Calculated properties

zinc-blende AlP (F-43m, No. 216) | PET-OMat (a learned potential that was trained on PBE), at its own relaxed structure and not DFT's | formation energy: -0.6 eV per atom [expt.: formation enthalpy -39.8 kcal/mol (298 K)]